Calculated properties

Task: estimate the scalar-relativistic r²SCAN result for the selenium–cadmium neutral-atom pair in isolation (lowest electronic state found, spin-unrestricted).
Answer: net number of unpaired electrons at 1 Å 0.00, net number of unpaired electrons at 1.1 Å 0.00, net number of unpaired electrons at 1.2 Å 0.00, net number of unpaired electrons at 1.3 Å 0.00, net number of unpaired electrons at 1.4 Å 0.00 and net number of unpaired electrons at 1.5 Å 0.00

Q: What does scalar-relativistic r²SCAN give for an isolated pair of neutral H and Re atoms (lowest electronic state found, spin-unrestricted)?
A: The net number of unpaired electrons at 0.07 Å is 4, the net number of unpaired electrons at 0.1 Å is 4, the net number of unpaired electrons at 0.125 Å is 4, the net number of unpaired electrons at 0.15 Å is 4, the net number of unpaired electrons at 0.2 Å is 4 and the net number of unpaired electrons at 0.25 Å is 4.

Task: estimate the scalar-relativistic r²SCAN result for the ruthenium–cesium neutral-atom pair in isolation (lowest electronic state found, spin-unrestricted).
Answer: net number of unpaired electrons at 0.8 Å 1, net number of unpaired electrons at 0.9 Å 1, net number of unpaired electrons at 1 Å 1, net number of unpaired electrons at 1.1 Å 1, net number of unpaired electrons at 1.2 Å 1 and net number of unpaired electrons at 1.3 Å 1

Q: What does scalar-relativistic Hartree-Fock give for the boron–scandium neutral-atom pair in isolation (lowest electronic state found, spin-unrestricted) (remark: unlike r2SCAN's)?
A: The net number of unpaired electrons at 0.15 Å is 0.00, the net number of unpaired electrons at 0.2 Å is 0.00, the net number of unpaired electrons at 1.4 Å is 4, the net number of unpaired electrons at 1.5 Å is 4 and the net number of unpaired electrons at 1.6 Å is 4.

Q: What does scalar-relativistic Hartree-Fock give for the antimony–mercury neutral-atom pair in isolation (lowest electronic state found, spin-unrestricted) (remark: unlike r2SCAN's)?
A: The net number of unpaired electrons at 2.2 Å is 3.

Task: estimate the scalar-relativistic Hartree-Fock result for an isolated pair of neutral Ti and Mo atoms (lowest electronic state found, spin-unrestricted) (remark: unlike r2SCAN's).
Answer: net number of unpaired electrons at 0.45 Å 0.00, net number of unpaired electrons at 0.8 Å 2, net number of unpaired electrons at 1.4 Å 2 and net number of unpaired electrons at 1.5 Å 2

Task: estimate the scalar-relativistic r²SCAN result for the sodium–potassium neutral-atom pair in isolation (lowest electronic state found, spin-unrestricted).
Answer: net number of unpaired electrons at 0.4 Å 2, net number of unpaired electrons at 0.5 Å 2, net number of unpaired electrons at 0.6 Å 2, net number of unpaired electrons at 0.7 Å 2, net number of unpaired electrons at 0.8 Å 0.00 and net number of unpaired electrons at 0.9 Å 0.00

Q: What does scalar-relativistic r²SCAN give for the boron–niobium neutral-atom pair in isolation (lowest electronic state found, spin-unrestricted)?
A: The net number of unpaired electrons at 0.125 Å is 2, the net number of unpaired electrons at 0.15 Å is 2, the net number of unpaired electrons at 0.2 Å is 2, the net number of unpaired electrons at 0.25 Å is 2, the net number of unpaired electrons at 0.3 Å is 2 and the net number of unpaired electrons at 0.35 Å is 2.

Q: What does scalar-relativistic r²SCAN give for the carbon–scandium neutral-atom pair in isolation (lowest electronic state found, spin-unrestricted)?
A: The net number of unpaired electrons at 1.5 Å is 1.

Q: What does scalar-relativistic LDA give for an isolated Tl⁰–Tl⁰ atom pair (lowest electronic state found, spin-unrestricted) (remark: unlike r2SCAN's)?
A: The net number of unpaired electrons at 0.6 Å is 4.

Q: What does scalar-relativistic r²SCAN give for the magnesium–tellurium neutral-atom pair in isolation (lowest electronic state found, spin-unrestricted) (remark: the basis may hold a barely bound electron too tightly)?
A: The net number of unpaired electrons at 0.4 Å is 2.

Q: What does scalar-relativistic ωB97M-V give for an isolated pair of neutral I and Os atoms (lowest electronic state found, spin-unrestricted) (remark: unlike r2SCAN's)?
A: The net number of unpaired electrons at 1.2 Å is 1.

Q: What does scalar-relativistic r²SCAN give for the argon–rubidium neutral-atom pair in isolation (lowest electronic state found, spin-unrestricted)?
A: The net number of unpaired electrons at 2 Å is 1, the net number of unpaired electrons at 2.2 Å is 1, the net number of unpaired electrons at 2.4 Å is 1, the net number of unpaired electrons at 2.6 Å is 1, the net number of unpaired electrons at 2.8 Å is 1 and the net number of unpaired electrons at 3 Å is 1.

Task: estimate the scalar-relativistic r²SCAN result for the selenium–thallium neutral-atom pair in isolation (lowest electronic state found, spin-unrestricted) (remark: spin-contaminated, so the true ground state's may differ).
Answer: net number of unpaired electrons at 0.4 Å 1

Q: What does scalar-relativistic r²SCAN give for the helium–mercury neutral-atom pair in isolation (lowest electronic state found, spin-unrestricted)?
A: The net number of unpaired electrons at 2.4 Å is 0.00, the net number of unpaired electrons at 2.6 Å is 0.00, the net number of unpaired electrons at 2.8 Å is 0.00 and the net number of unpaired electrons at 3 Å is 0.00.

Task: estimate the scalar-relativistic r²SCAN result for an isolated pair of neutral Se and In atoms (lowest electronic state found, spin-unrestricted).
Answer: net number of unpaired electrons at 0.8 Å 1, net number of unpaired electrons at 0.9 Å 1, net number of unpaired electrons at 1 Å 1, net number of unpaired electrons at 1.1 Å 1, net number of unpaired electrons at 1.2 Å 1 and net number of unpaired electrons at 1.3 Å 1